4H-carborundum [P63mc], Zn interstitial defect, 4H polytype, neutral, 1e20 defects/cm³ by r²SCAN + T-matrix and Boltzmann transport (remark: this method missed its lab check) -> mean phonon-defect scattering rate τ⁻¹ at a frequency of 2 THz 1.0 ns⁻¹, mean phonon-defect scattering rate τ⁻¹ at a frequency of 3 THz 130 ns⁻¹, mean phonon-defect scattering rate τ⁻¹ at a frequency of 4 THz 140 ns⁻¹, mean phonon-defect scattering rate τ⁻¹ at a frequency of 6 THz 140 ns⁻¹, mean phonon-defect scattering rate τ⁻¹ at a frequency of 8 THz 120 ns⁻¹, mean phonon-defect scattering rate τ⁻¹ at a frequency of 12 THz 100 ns⁻¹
beta-Ga2O3 [C2/m], interstitial As, charge +5, no free-carrier scattering, 1e20 defects/cm³ by PBEsol (partly with r²SCAN force constants) + T-matrix and Boltzmann transport (remark: the same calculation in r2SCAN missed its lab check on dopants that give free carriers; the defect's scattering is probably a little low) -> mean phonon-defect scattering rate τ⁻¹ at a frequency of 1.5 THz 31 ns⁻¹, mean phonon-defect scattering rate τ⁻¹ at a frequency of 2 THz 240 ns⁻¹, mean phonon-defect scattering rate τ⁻¹ at a frequency of 3 THz 220 ns⁻¹, mean phonon-defect scattering rate τ⁻¹ at a frequency of 4 THz 250 ns⁻¹, mean phonon-defect scattering rate τ⁻¹ at a frequency of 6 THz 330 ns⁻¹